Calculated properties

The (110) face of Nb2TaTiC4 [P4mm] (8.8 Å film) was studied in r2SCAN, where its density of states within about 0.2 eV of the Fermi level equals 0.277 states/eV per atom.

hexagonal close-packed La was studied in rev-vdW-DF2, where its density of states within about 0.2 eV of the Fermi level equals 1.844 states/eV per atom and its mean Fermi velocity equals 3.685 10⁵ m/s.

The (11-20) surface of CoNiAsSb [P3m1] (5.6 Å film) was studied in PBE, where its density of states within about 0.2 eV of the Fermi level equals 0.647 states/eV per atom.

Within r2SCAN, the (001) surface of IrO2 [Pa-3] (12.2 Å film) is found to have a density of states within about 0.2 eV of the Fermi level of 0.747 states/eV per atom.

The (110) face of Al4Co3 [C2/m] (10.9 Å film) was studied in WC, where its density of states within about 0.2 eV of the Fermi level equals 0.981 states/eV per atom.

Within PBEsol, the (10-11) face of Fe3Re [P6_3/mmc] (8.8 Å film) (remark: doubtful) is found to have a density of states within about 0.2 eV of the Fermi level of 1.197 states/eV per atom.

A (11-20)-oriented film of AlGaSr (about 11 Å thick) was studied in PBE, where its density of states within about 0.2 eV of the Fermi level equals 0.893 states/eV per atom.

fluorite-type CuAl2 [Fm-3m] was studied in PBE+D4, where its density of states within about 0.2 eV of the Fermi level equals 0.281 states/eV per atom and its mean Fermi velocity equals 11.45 10⁵ m/s.

The (110) surface of Al2MnCu [P4/mmm] (6.0 Å film) was studied in optB88-vdW, where its density of states within about 0.2 eV of the Fermi level equals 0.524 states/eV per atom, its spin polarisation near the Fermi level equals -43.77 % and its largest spin moment on one atom equals 3.056 μB.

Within PBEsol, AlCu [R-3m] is found to have a density of states within about 0.2 eV of the Fermi level of 0.328 states/eV per atom and a mean Fermi velocity of 9.187 10⁵ m/s.

The (111) face of Rb2SbCl6 [Fm-3m] (5.8 Å film) was studied in r2SCAN, where its density of states within about 0.2 eV of the Fermi level equals 0.397 states/eV per atom.

The (11-20) surface of LuTe [P63/mmc] (10.0 Å film) was studied in rVV10, where its density of states within about 0.2 eV of the Fermi level equals 0.700 states/eV per atom.

Within PBEsol, the (10-11) face of Ni2Pt [P-3m1] (6.4 Å film) is found to have a density of states within about 0.2 eV of the Fermi level of 1.654 states/eV per atom, a spin polarisation near the Fermi level of -63.15 % and a largest spin moment on one atom of 0.800 μB.

Within PBEsol, the (001) surface of Fe [Fm-3m] (8.5 Å film) (remark: doubtful) is found to have a density of states within about 0.2 eV of the Fermi level of 2.219 states/eV per atom.

Within r2SCAN, the (100) face of NiFe2 [C2/m] (6.1 Å film) is found to have a density of states within about 0.2 eV of the Fermi level of 0.773 states/eV per atom, a spin polarisation near the Fermi level of -64.18 % and a largest spin moment on one atom of 3.042 μB.

SnCdPbTe3 [P3m1] was studied in PBEsol, where its density of states within about 0.2 eV of the Fermi level equals 0.114 states/eV per atom, its shear modulus (Hill average) equals 19.96 GPa, its Young's modulus (Hill average) equals 52.78 GPa, its elastic constant C11 equals 76.68 GPa, its elastic constant C12 equals 33.30 GPa and its elastic constant C13 equals 39.78 GPa.

The (010) surface of ScZrGa2Ge2 [Amm2] (5.8 Å film) was studied in LDA (remark: doubtful), where its density of states within about 0.2 eV of the Fermi level equals 0.532 states/eV per atom.

Within PBEsol, the (110) face of bct Sn [I4/mmm] (15.1 Å film) is found to have a density of states within about 0.2 eV of the Fermi level of 0.524 states/eV per atom.

The (110) face of B2 AuY [Pm-3m] (7.6 Å film) was studied in PBE, where its density of states within about 0.2 eV of the Fermi level equals 0.857 states/eV per atom.

The (101) face of CoMo [P4/mmm] (17.0 Å film) was studied in PBE, where its density of states within about 0.2 eV of the Fermi level equals 0.866 states/eV per atom.

Within revPBE, the (11-20) face of Mo3NbTa [R3m] (9.1 Å film) is found to have a density of states within about 0.2 eV of the Fermi level of 0.751 states/eV per atom.

Within LDA, the (010) face of MoTi [Cmmm] (13.8 Å film) is found to have a density of states within about 0.2 eV of the Fermi level of 1.130 states/eV per atom.

Within LDA, AlTiC2 [R-3m] is found to have a density of states within about 0.2 eV of the Fermi level of 0.455 states/eV per atom and a mean Fermi velocity of 4.641 10⁵ m/s.

Within PBE+D3(BJ), Ta4SeS [P4mm] is found to have a density of states within about 0.2 eV of the Fermi level of 0.514 states/eV per atom.

Nb3Ta [Fm-3m] was studied in LDA, where its density of states within about 0.2 eV of the Fermi level equals 1.421 states/eV per atom and its mean Fermi velocity equals 5.516 10⁵ m/s.

The (001) face of Bi2Ca [Cmcm] (11.3 Å film) was studied in revPBE+D3(BJ), where its density of states within about 0.2 eV of the Fermi level equals 0.598 states/eV per atom.

Within PBE, the (11-20) face of PtCoSi4 [R-3m] (7.7 Å film) is found to have a density of states within about 0.2 eV of the Fermi level of 0.451 states/eV per atom.

Within PBE, the (11-20) face of TiCuO2 [R-3m] (5.8 Å film) is found to have a density of states within about 0.2 eV of the Fermi level of 0.719 states/eV per atom.

The (001) face of Fe2As [P4/nmm] (11.6 Å film) was studied in r2SCAN, where its density of states within about 0.2 eV of the Fermi level equals 0.645 states/eV per atom, its spin polarisation near the Fermi level equals -16.21 % and its largest spin moment on one atom equals 2.747 μB.

Within PBE, the (110) face of Al2AgCo [P4mm] (9.0 Å film) is found to have a density of states within about 0.2 eV of the Fermi level of 0.620 states/eV per atom and a largest spin moment on one atom of 0.571 μB.

The (0001) face of Sn3Rb [P6_3/mmc] (8.1 Å film) was studied in PBEsol (remark: doubtful), where its density of states within about 0.2 eV of the Fermi level equals 0.398 states/eV per atom.

A sheet of TaSnS3Se [Pm] (1 layer) was studied in rev-vdW-DF2, where its density of states within about 0.2 eV of the Fermi level equals 0.391 states/eV per atom.